{"compound": "Mo₃S₃Se₂Te", "space_group": "P3m1", "method": "GFN1-xTB (tight binding)", "remark": "doubtful: it relaxed to a cell whose proportions differ from the given one's by over 8%", "conduction-band effective mass [m0]": 0.87}
{"compound": "YGaF₆", "space_group": "Fm3̄m", "method": "PBEsol", "conduction-band effective mass [m0]": 0.61}
{"compound": "Cs₂SrCaBr₆", "space_group": "Fm3̄m", "method": "PBEsol", "conduction-band effective mass [m0]": 0.34}
{"compound": "BaLaAuTe3", "space_group": "P21/m", "method": "PBEsol", "conduction-band effective mass [m0]": 0.41}
{"compound": "Al₅P₃As₂", "space_group": "C2", "method": "r2SCAN", "remark": "doubtful", "conduction-band effective mass [m0]": 0.32}
{"compound": "Cd₃Hg₂S₄Se", "space_group": "R3m", "method": "PBEsol", "remark": "doubtful: the gap is so narrow that the bands may be inverted", "conduction-band effective mass [m0]": 0.04}
{"compound": "Rb₄Au₄SeS₃", "space_group": "Imm2", "method": "TASK", "conduction-band effective mass [m0]": 0.48}
{"compound": "HfSnGe₂O₈", "space_group": "Pmmm", "method": "r2SCAN+rVV10", "conduction-band effective mass [m0]": 0.30}
{"compound": "Ca₄B₂O₆BrCl", "space_group": "P3m1", "method": "r2SCAN", "conduction-band effective mass [m0]": 0.53}
{"compound": "LaZnAsO", "space_group": "R3̄m", "method": "r2SCAN+D3(BJ)", "conduction-band effective mass [m0]": 0.23}
{"compound": "Cs3RbAu2Sb2", "space_group": "Pm", "method": "r2SCAN", "conduction-band effective mass [m0]": 0.56}
{"compound": "Y₅GaN₆", "space_group": "P2/m", "method": "r2SCAN", "conduction-band effective mass [m0]": 0.26}
{"compound": "half-Heusler YPtSb", "method": "PBEsol", "conduction-band effective mass [m0]": 0.05}
{"compound": "In₃GaSeS₃", "space_group": "Pm", "method": "WC", "conduction-band effective mass [m0]": 0.47}
{"compound": "BSiAsN₄", "space_group": "R3", "method": "PBEsol", "conduction-band effective mass [m0]": 0.90}
{"compound": "Sn₂Ge₃S₂Te₃", "space_group": "Cm", "method": "r2SCAN", "conduction-band effective mass [m0]": 0.20}
{"compound": "MgGeAs₂", "space_group": "Pna2₁", "method": "SG4", "conduction-band effective mass [m0]": 0.08}
{"compound": "GaBAl₄N₆", "space_group": "Cm", "method": "r2SCAN+D3(BJ)-ATM", "conduction-band effective mass [m0]": 0.38}
{"compound": "TlIn3F4", "space_group": "I4mm", "method": "r2SCAN+rVV10", "conduction-band effective mass [m0]": 0.32}
{"compound": "AlInGaBAs₄", "space_group": "Pm", "method": "r2SCAN+rVV10", "conduction-band effective mass [m0]": 0.21}
{"compound": "Ba3Lu2S6", "space_group": "I4/mmm", "method": "r2SCAN+D3(BJ)-ATM", "conduction-band effective mass [m0]": 0.91}
{"compound": "Ag2SiTeO6", "space_group": "R3", "method": "r2SCAN+rVV10", "conduction-band effective mass [m0]": 0.31}
{"compound": "LaY5Sc2O12", "space_group": "P1", "method": "SG4", "conduction-band effective mass [m0]": 0.59}
{"compound": "YSc₃In₂N₆", "space_group": "P3m1", "method": "r2SCAN-L", "conduction-band effective mass [m0]": 0.40}